Calculated properties

crystal; system; functional; remark; base-10 logarithm of the unimolecular rate constant from the adsorbed state in s⁻¹ at 400 °C
amorphous SiO2 with 4.1 OH per nm²; "reaction O-[C3H9Si]* + MoO2Cl2 → O-MoOCl2(O[C3H9Si])* at a full inhibitor layer of (diethylamino)trimethylsilane (bound by SiMe3(NEt2) + H* → SiC3H9* + C4H11N; 2.8 per nm²), 1.45 nm² cell, gas at 10 Pa"; transition-state theory on rev-vdW-DF2//r²SCAN+rVV10; "not checked against measurements; one patch of a glass that a learned potential made; the slab has a lower form; with estimated vibrations"; 0.4